Simulation summary

## La₃Pt₃Sb₄ (space group I-43d)
DFT-PBEsol results
E_form: -1.1 eV per atom